Crystal & Symmetry & Theory & Debye temperature from elastic constants [K] \\
\hline
monoclinic Zr$_4$CB$_3$ & P2/m, #10 & DFT-PBEsol & 570.8 \\
tetragonal RbNa$_4$CuO$_2$Se & P4/mmm, #123 & DFT-PBEsol & 273.6 \\
orthorhombic Ga$_3$BNAs$_3$ & Pmm2, #25 & DFT-PBEsol & 418.2 \\
tetragonal PtPd$_2$ & I4/mmm, #139 & DFT-PBEsol & 274.7 \\
tetragonal Ir$_2$NiGa & P4/mmm, #123 & DFT-PBEsol & 337.6 \\
NaLi2TaO4 & C2/m & DFT-PBEsol & 414.5 \\
Ga3AlAs2Bi2 & Cmm2 & DFT-PBEsol & 237.0 \\
monoclinic MgCdZn$_2$Te$_4$ & Cm, #8 & SevenNet-0+D3(BJ) (machine-learned potential) & 164.2 \\